When an O atom (of a hydroxyl; neighbours Ga at 1.88 Å (which has 4 O), Zn at 2.09 Å (4 O), Zn at 2.12 Å (5 O); H at 0.976 Å; 0.98 Å from the defect) at interstitial H (charge +1; as a hydroxyl; nearest metals Ga at 2.3 Å, Zn at 2.6 Å, Zn at 2.7 Å, Ga at 2.9 Å and In at 3.1 Å) in reduced-density amorphous InGaZnO4 (ρ = 5.53 g cm⁻³) is calculated with r2SCAN with half a core hole (remark: such values missed their lab check; a learned potential made the glass), the chemical shift of the O K absorption edge onset vs. the same atom with the defect absent is 2.42 eV and the centre-of-gravity shift of the O K-edge absorption spectrum with respect to the same atom in the defect-free cell is 1.25 eV.